Calculated properties

## w-AlN, Zn replacing Al
r2SCAN results
distance from the Zn atom to its nearest neighbour, N (charge 0): 1.97 Å
displacement of the Zn atom from the lattice site (charge 0): 0.06 Å

## monoclinic Al7BN8 (Cm), Zn replacing B, atomically ordered alloy
DD-RSH-CAM results
distance from the Zn atom to its nearest neighbour, N (charge -3): 2.05 Å
displacement of the Zn atom from the lattice site (charge -3): 0.05 Å

## w-InN, Zn in an interstitial position
DD-RSH-CAM results
distance from the Zn atom to its nearest neighbour, N (charge +2): 2.03 Å